| Formula | Symmetry | Case | Theory | Remark | Result |
|---|---|---|---|---|---|
| SnHg4Se2Te3 | R3m | - | r²SCAN-L | doubtful | density of states within about 0.2 eV of the Fermi level 0.256 states/eV per atom |
| Mn₆CN₂ | P3̄1m | - | DFT-LDA | doubtful: it relaxed to a cell whose proportions differ from the given one's by over 8% | elastic constant C33 585.5 GPa; elastic constant C44 183.3 GPa; largest spin moment on one atom 0.000 μB; Poisson's ratio (Hill average) 0.303; longitudinal speed of sound in a polycrystal 8.563 km/s; transverse speed of sound in a polycrystal 4.553 km/s |
| ErCsSe₂ | R3̄m | cell parameters taken from CsErS₂ | GGA-PBEsol | - | mean distance to the nearest neighbour 2.923 Å; mean distance from the Se site to its 3 nearest neighbours 2.776 Å |
| ordered GeS₀.₅Te₀.₅ | R3m | (0001)-plane biaxial strain: +0.75% | optB86b-vdW | - | volume 23.9 Å³ per atom |
| RaLi₂SiSe₄ | I4̄2m | cell parameters taken from Li₂RaGeSe₄ | GGA-PBEsol | - | calculated band gap 1.93 eV |
| Tl₃AgNa₂S₆ | C2/m | (001)-plane biaxial strain: +1.5% | r²SCAN | - | volume 22.1 Å³ per atom |
| CsPbInCl6 | P312 | - | MACE-MPA-0 (machine-learned potential) | - | volume 39.7 Å³ per atom |
| Pt₃CuRh | I4mm | - | DFT-LDA | doubtful: it includes the strain energy of another functional's geometry | formation energy 0.05 eV per atom |